Simulation summary

Task: estimate the transition-state theory on ωB97M-V//r²SCAN+rVV10 result for the reaction O-H* + Hf(NMe2)4 → O-Hf(NMe2)3* + HNMe2 (Hf(NMe2)4 = tetrakis(dimethylamido)hafnium) at a full inhibitor layer of benzotriazole (bound by benzotriazole + OH* → C6H4N3* + H2O; 4.2 per nm²) on amorphous HfO2 with 6.7 OH/nm² (1.19 nm² supercell, gas pressure 10 Pa) (remark: not checked against measurements; a higher saddle may lie on the way; a surface atom is drawn up, over an unknown barrier; an unconfirmed saddle; one patch of a glass that a learned potential made; with estimated vibrations).
Answer: log k (base 10, k in s⁻¹) for the surface reaction from the adsorbed state at 250 °C -23.7

Task: estimate the transition-state theory on ωB97M-V//r²SCAN+rVV10 result for the reaction Ru(cymene)(chd·H)* + H2 → RuH(cymene)* + chd·H2 on non-crystalline SiO2 (OH coverage 4.1 nm⁻²) carrying the adduct of O-H* + Ru(cymene)(chd) → O-Ru(cymene)(chd·H)* (1.45 nm² supercell, gas pressure 10 Pa) (remark: not checked against measurements; a higher saddle may lie on the way; a lower path may exist; a structure isn't fully relaxed; one patch of a glass that a learned potential made; the precursor's own reaction is doubtful; the slab has a lower form; with estimated vibrations).
Answer: log k (base 10, k in s⁻¹) for the surface reaction from the adsorbed state at 250 °C -4.7

Task: estimate the transition-state theory on rev-vdW-DF2//r²SCAN+rVV10 result for the reaction [C8H17O3P]H* + Ru(EtCp)2 → [C8H17O3P]Ru(EtCp)* + EtCpH (Ru(EtCp)2 = bis(ethylcyclopentadienyl)ruthenium) at a full inhibitor layer of octylphosphonic acid (bound by OctPO3H2 → PC8H18O3* + ½ H2; 5.0 per nm²), less one molecule per cell, on TiN(100) (clean surface) (1.78 nm² supercell, gas pressure 10 Pa) (remark: not checked against measurements; a lower path may exist; from a constrained structure, not a true saddle; its electronic state is in doubt; with estimated vibrations).
Answer: log k (base 10, k in s⁻¹) for the surface reaction from the adsorbed state at 250 °C -61.3

Q: What does transition-state theory on rev-vdW-DF2//r²SCAN+rVV10 give for the reaction Hf(MeCp)2Me(OMe) → Hf(MeCp)2(OMe)* + Me* (Hf(MeCp)2Me(OMe) = methoxo(methyl)bis(methylcyclopentadienyl)hafnium) on Ru(0001), with a full layer of H in fcc hollows (1.01 nm² cell, gas at 10 Pa) (remark: this method missed its lab check on sticking probabilities; another reaction may be faster; crowded by its periodic images; from a constrained structure, not a true saddle; with estimated vibrations)?
A: The log k (base 10, k in s⁻¹) for the surface reaction from the adsorbed state at 250 °C is 4.6.

Task: estimate the transition-state theory on optB88-vdW//r²SCAN+rVV10 result for the reaction Ru(tmm)(CO)3 → Ru(tmm)(CO)2* + CO* (Ru(tmm)(CO)3 = tricarbonyl(trimethylenemethane)ruthenium) at a full inhibitor layer of (dimethylamino)trimethylsilane (bound by SiMe3(NMe2) → SiC3H9* + C2H6N*; 1.2 per nm²), less one molecule per cell, on (110) face of tungsten with a half monolayer of atomic oxygen adsorbed in threefold hollow positions (2×1 periodicity) (1.70 nm² supercell, gas pressure 10 Pa) (remark: not checked against measurements; from a constrained structure, not a true saddle; other bonds change too; the top may be a constrained point on the way into the layer; with estimated vibrations).
Answer: log k (base 10, k in s⁻¹) for the surface reaction from the adsorbed state at 250 °C 5.6, log10 of the rate constant of the reverse reaction in s⁻¹ at 250 °C 11.3 and log10 of the forward turnover frequency in s⁻¹ at 250 °C, neglecting the reverse reaction -0.5

Q: What does transition-state theory on rev-vdW-DF2//r²SCAN+rVV10 give for the reaction Ru(tmm)(CO)3 → Ru(tmm)(CO)2* + CO* (Ru(tmm)(CO)3 = tricarbonyl(trimethylenemethane)ruthenium) at a full inhibitor layer of imidazole (bound by imidazole → C3H3N2* + ½ H2; 6.1 per nm²), less one molecule per cell, on bare copper(111) (1.48 nm² supercell, gas pressure 10 Pa) (remark: not checked against measurements; an unconfirmed saddle; with estimated vibrations)?
A: The log k (base 10, k in s⁻¹) for the surface reaction from the adsorbed state at 250 °C is -6.7.